Calculated properties

an O vacancy near the interface of amorphous HfO2 on amorphous SiO2 (1.5 Å into the amorphous SiO2 from interface 1, total charge 0, reaction: the O vacancy + H2 → 2 H on its cations) was studied in HSE06 + transition-state theory with a kT/h prefactor (remark: one path at one site in one model; the H2 is bound to the site; not checked against measurements), where its log10 of the ZPE-corrected reverse rate constant in s⁻¹ at 125 °C equals 3.6 and its log10 of the ZPE-corrected reverse rate constant in s⁻¹ at 400 °C equals 7.6.
a Ge dangling bond backed by two Si and one Ge near the interface of SiO<sub>2</sub> on relaxed Si<sub>0.5</sub>Ge<sub>0.5</sub>(001) (0.9 Å into the Si0.5Ge0.5 from interface 1, total charge 0, reaction: Ge• + HF → Ge-F + H) was studied in HSE06 + transition-state theory with a kT/h prefactor (remark: one path at one site in one model; the released atom ends up bonded, not free; the products have a lower arrangement; not checked against measurements), where its log10 of the ZPE-corrected reverse rate constant in s⁻¹ at 125 °C equals 2.6 and its log10 of the ZPE-corrected reverse rate constant in s⁻¹ at 400 °C equals 7.0.
Within r2SCAN+rVV10 + transition-state theory with a kT/h prefactor, missing O atom near the interface of amorphous Al<sub>2</sub>O<sub>3</sub> with amorphous InGaZn<sub>4</sub>O<sub>7</sub> (2.6 Å into the amorphous InGaZn4O7 from interface 2, total charge 0, reaction: the O vacancy + H2 → 2 H on its cations) (remark: one path at one site in one model; not checked against measurements) is found to have a log10 of the ZPE-corrected reverse rate constant in s⁻¹ at 125 °C of -1.5 and a log10 of the ZPE-corrected reverse rate constant in s⁻¹ at 400 °C of 4.6.
Within HSE06 + transition-state theory with a kT/h prefactor, an O vacancy near the interface of La-doped HfO2/SiO2 on Si(001) (4.8 Å into the amorphous HfO2 from interface 2, the first interface of SiO2 with HfO2, total charge +1, reaction: H in the O vacancy → the vacancy + H on a nearby anion) (remark: one path at one site in one model; the products have a lower arrangement; not checked against measurements) is found to have a log10 of the ZPE-corrected reverse rate constant in s⁻¹ at 125 °C of 6.9 and a log10 of the ZPE-corrected reverse rate constant in s⁻¹ at 400 °C of 9.6.
Within HSE06 + transition-state theory with a kT/h prefactor, a regular O atom near the interface of amorphous Al2O3 on amorphous In3GaZn2O8 (4.2 Å into the amorphous In3GaZn2O8 from interface 2, total charge +1, reaction: O-H → H on another O, sought towards the channel's middle) (remark: one path at one site in one model; the products have a lower arrangement; not checked against measurements) is found to have a log10 of the ZPE-corrected reverse rate constant in s⁻¹ at 125 °C of 8.6 and a log10 of the ZPE-corrected reverse rate constant in s⁻¹ at 400 °C of 10.6.
Within r2SCAN + transition-state theory with a kT/h prefactor, a threefold-coordinated Si atom (O_3≡Si•) near the interface of SiO<sub>2</sub> on Si(001) (model 2) (2.6 Å into the amorphous SiO2 from interface 1, total charge +1, reaction: Si-H + H on an anion → bare Si + H2) (remark: one path at one site in one model; the same calculation in HSE06 missed its lab check) is found to have a log10 of the ZPE-corrected reverse rate constant in s⁻¹ at 125 °C of 10.3 and a log10 of the ZPE-corrected reverse rate constant in s⁻¹ at 400 °C of 11.6.
a •N≡Si2Ga center near the Si<sub>3</sub>N<sub>4</sub> interface with polar Al<sub>0.25</sub>Ga<sub>0.75</sub>N surfaces (1.1 Å into the amorphous Si3N4 from interface 1, the metal face, (0001), of Al0.25Ga0.75N against Si3N4, total charge 0, reaction: N-H + H′2 → N-H′ + HH′) was studied in r2SCAN+rVV10 + transition-state theory with a kT/h prefactor (remark: one path at one site in one model; an end point may not be fully relaxed; more than one step, with one saddle converged; not checked against measurements), where its log10 of the ZPE-corrected reverse rate constant in s⁻¹ at 125 °C equals -9.2 and its log10 of the ZPE-corrected reverse rate constant in s⁻¹ at 400 °C equals 0.1.
Within r2SCAN+rVV10 + transition-state theory with a kT/h prefactor, a near-interface Ga dangling bond with three N back-bonds at Al<sub>2</sub>O<sub>3</sub>/Al<sub>0.25</sub>Ga<sub>0.75</sub>N(0001) (0.9 Å into the Al0.25Ga0.75N from interface 1, the Ga face, (0001), of Al0.25Ga0.75N against Al2O3, total charge 0, reaction: Ga• + HF → Ga-F + H) (remark: one path at one site in one model; the released atom ends up bonded, not free; not checked against measurements) is found to have a log10 of the ZPE-corrected reverse rate constant in s⁻¹ at 125 °C of 5.2 and a log10 of the ZPE-corrected reverse rate constant in s⁻¹ at 400 °C of 8.6.
a regular Hf-O bond near the interface of amorphous HfO2 on amorphous InGaZn4O7 (0.9 Å into the amorphous HfO2 from interface 1, total charge 0, reaction: Hf-O + H2 → Hf-H + H-O) was studied in HISS + transition-state theory with a kT/h prefactor (remark: one path at one site in one model; not checked against measurements), where its log10 of the ZPE-corrected reverse rate constant in s⁻¹ at 125 °C equals 1.2 and its log10 of the ZPE-corrected reverse rate constant in s⁻¹ at 400 °C equals 6.2.
a near-interface Ga dangling bond with three N back-bonds at Al<sub>2</sub>SiO<sub>5</sub>/GaN(0001) (0.9 Å into the GaN from interface 1, the Ga face, (0001), of GaN against Al2SiO5, total charge 0, reaction: Ga• + HF → Ga-F + H) was studied in HISS + transition-state theory with a kT/h prefactor (remark: one path at one site in one model; not checked against measurements), where its log10 of the ZPE-corrected reverse rate constant in s⁻¹ at 125 °C equals 4.0 and its log10 of the ZPE-corrected reverse rate constant in s⁻¹ at 400 °C equals 7.9.
a Si dangling bond (backed by two Si and one Ge) near the interface of HfO2/SiO2 on Si0.5Ge0.5(001) strained to Si (0.6 Å into the Si0.5Ge0.5 from interface 4, the lower (001) face of Si0.5Ge0.5 against SiO2, total charge 0, reaction: Si• + H2 → Si-H + H) was studied in LC-ωPBE + transition-state theory with a kT/h prefactor (remark: one path at one site in one model; the released atom ends up bonded, not free; more than one step, with one saddle converged; the products have a lower arrangement; the same calculation in HSE06 missed its lab check), where its log10 of the ZPE-corrected reverse rate constant in s⁻¹ at 125 °C equals 6.2 and its log10 of the ZPE-corrected reverse rate constant in s⁻¹ at 400 °C equals 9.2.
Within HISS + transition-state theory with a kT/h prefactor, a vacant O site near the amorphous HfO<sub>2</sub>/monolayer WS<sub>2</sub> interface (3.2 Å into the amorphous HfO2 from interface 1, total charge +1, reaction: H in the O vacancy → the vacancy + H on a nearby anion) (remark: one path at one site in one model; the products have a lower arrangement; not checked against measurements) is found to have a log10 of the ZPE-corrected reverse rate constant in s⁻¹ at 125 °C of 7.6 and a log10 of the ZPE-corrected reverse rate constant in s⁻¹ at 400 °C of 10.0.
Within r2SCAN + transition-state theory with a kT/h prefactor, missing O atom near the interface of amorphous Al<sub>2</sub>O<sub>3</sub> with amorphous InGaZnO<sub>4</sub> (2.4 Å into the amorphous InGaZnO4 from interface 1, total charge 0, reaction: the O vacancy + H2 → 2 H on its cations) (remark: one path at one site in one model; the H2 is bound to the site; may include a change elsewhere in the stack; not checked against measurements) is found to have a log10 of the ZPE-corrected reverse rate constant in s⁻¹ at 125 °C of -6.4 and a log10 of the ZPE-corrected reverse rate constant in s⁻¹ at 400 °C of 1.7.
an N vacancy near the interface of Si3N4 on the polar faces of GaN (6.0 Å into the GaN from interface 2, the N face, (000-1), of GaN against Si3N4, total charge +2, reaction: H in the N vacancy → the vacancy + H on a nearby anion) was studied in r2SCAN + transition-state theory with a kT/h prefactor (remark: one path at one site in one model; the products have a lower arrangement; not checked against measurements), where its log10 of the ZPE-corrected reverse rate constant in s⁻¹ at 125 °C equals 0.2 and its log10 of the ZPE-corrected reverse rate constant in s⁻¹ at 400 °C equals 5.6.
Within r2SCAN + transition-state theory with a kT/h prefactor, a Ge dangling bond (backed by three O) near the interface of GeO2 on Ge(001) (3.7 Å into the amorphous GeO2 from interface 2, total charge 0, reaction: Ge-H + H′2 → Ge-H′ + HH′) (remark: one path at one site in one model; the products have a lower arrangement; not checked against measurements) is found to have a log10 of the ZPE-corrected reverse rate constant in s⁻¹ at 125 °C of -22.9 and a log10 of the ZPE-corrected reverse rate constant in s⁻¹ at 400 °C of -8.0.
a C dangling bond back-bonded to three Si atoms near the interface of SiO<sub>2</sub> on the polar faces of 4H-SiC (model 4) (0.8 Å into the 4H-SiC from interface 2, the C face, (000-1), of 4H-SiC against SiO2, total charge 0, reaction: C• + H2 → C-H + H) was studied in r2SCAN + transition-state theory with a kT/h prefactor (remark: one path at one site in one model; the products have a lower arrangement; the same calculation in HSE06 missed its lab check), where its log10 of the ZPE-corrected reverse rate constant in s⁻¹ at 125 °C equals 8.4 and its log10 of the ZPE-corrected reverse rate constant in s⁻¹ at 400 °C equals 10.5.
an O vacancy near the interface of orthorhombic Hf<sub>0.5</sub>Zr<sub>0.5</sub>O<sub>2</sub>(100) on amorphous SiO<sub>2</sub> (5.0 Å into the amorphous SiO2 from interface 1, total charge 0, reaction: Si-Si + a free H atom → Si• + H-Si, or a bridge of H) was studied in LC-ωPBE + transition-state theory with a kT/h prefactor (remark: one path at one site in one model; may include a change elsewhere in the stack; not checked against measurements), where its log10 of the ZPE-corrected reverse rate constant in s⁻¹ at 125 °C equals -2.3 and its log10 of the ZPE-corrected reverse rate constant in s⁻¹ at 400 °C equals 4.2.
Within HISS + transition-state theory with a kT/h prefactor, missing O atom near the interface of amorphous HfO<sub>2</sub> with amorphous In<sub>2</sub>O<sub>3</sub> (0.3 Å into the amorphous In2O3 from interface 2, total charge 0, reaction: the O vacancy + H2 → 2 H on its cations) (remark: one path at one site in one model; not checked against measurements) is found to have a log10 of the ZPE-corrected reverse rate constant in s⁻¹ at 125 °C of -0.8 and a log10 of the ZPE-corrected reverse rate constant in s⁻¹ at 400 °C of 5.0.
an O vacancy near the interface of amorphous SiO2 on amorphous InGaZnO4 (model 2) (2.1 Å into the amorphous InGaZnO4 from interface 2, total charge 0, reaction: the O vacancy + H2 → 2 H on its cations) was studied in HISS + transition-state theory with a kT/h prefactor (remark: one path at one site in one model; the H2 is bound to the site; not checked against measurements), where its log10 of the ZPE-corrected reverse rate constant in s⁻¹ at 125 °C equals -6.4 and its log10 of the ZPE-corrected reverse rate constant in s⁻¹ at 400 °C equals 1.7.
Within r2SCAN + transition-state theory with a kT/h prefactor, a Si dangling bond (backed by two Si and one Ge, a centre of the Pb family) near the interface of SiO<sub>2</sub> on Si<sub>0.75</sub>Ge<sub>0.25</sub>(001) strained to the silicon lattice (0.9 Å into the Si0.75Ge0.25 from interface 1, total charge +1, reaction: Si-H + H in a bond of the channel → bare Si + H2) (remark: one path at one site in one model; a lower spin state wasn't relaxed; the same calculation in HSE06 missed its lab check) is found to have a log10 of the ZPE-corrected reverse rate constant in s⁻¹ at 125 °C of 3.4 and a log10 of the ZPE-corrected reverse rate constant in s⁻¹ at 400 °C of 7.5.
ordinary oxygen site in the vicinity of the interface of amorphous HfO<sub>2</sub> on amorphous InGaZnO<sub>4</sub> (0.7 Å into the amorphous HfO2 from interface 2, total charge +1, reaction: O-H → H on another O, sought towards the channel's middle) was studied in HISS + transition-state theory with a kT/h prefactor (remark: one path at one site in one model; not checked against measurements), where its log10 of the ZPE-corrected reverse rate constant in s⁻¹ at 125 °C equals 5.5 and its log10 of the ZPE-corrected reverse rate constant in s⁻¹ at 400 °C equals 8.8.
missing O atom near the interface of amorphous Al<sub>2</sub>O<sub>3</sub> with amorphous InGa<sub>3</sub>Zn<sub>2</sub>O<sub>8</sub> (0.7 Å into the amorphous Al2O3 from interface 1, total charge 0, reaction: the O vacancy + H2 → 2 H on its cations) was studied in HISS + transition-state theory with a kT/h prefactor (remark: one path at one site in one model; not checked against measurements), where its log10 of the ZPE-corrected reverse rate constant in s⁻¹ at 125 °C equals -16.5 and its log10 of the ZPE-corrected reverse rate constant in s⁻¹ at 400 °C equals -4.2.
Within r2SCAN+rVV10 + transition-state theory with a kT/h prefactor, Ge dangling bond with two Ge and one O back bonds near the Ge(001)/SiO<sub>2</sub> interface (0.6 Å into the Ge from interface 1, total charge 0, reaction: Ge• + H2O → Ge-OH + H) (remark: one path at one site in one model; the bonds that change differ from those named; the released atom ends up bonded, not free; not checked against measurements) is found to have a log10 of the ZPE-corrected reverse rate constant in s⁻¹ at 125 °C of 10.7 and a log10 of the ZPE-corrected reverse rate constant in s⁻¹ at 400 °C of 11.8.
Within HSE06 + transition-state theory with a kT/h prefactor, a Si dangling bond (backed by one Ge, one O and one Si) near the interface of HfO2/SiO2 on Si0.75Ge0.25(001) strained to Si (0.6 Å into the Si0.75Ge0.25 from interface 1, the upper (001) face of Si0.75Ge0.25 against SiO2, total charge 0, reaction: Si• + H2S → Si-SH + H) (remark: one path at one site in one model; the released atom ends up bonded, not free; an end point may not be fully relaxed; more than one step, with one saddle converged; the path dips below its end; not checked against measurements) is found to have a log10 of the ZPE-corrected reverse rate constant in s⁻¹ at 125 °C of 7.8 and a log10 of the ZPE-corrected reverse rate constant in s⁻¹ at 400 °C of 10.1.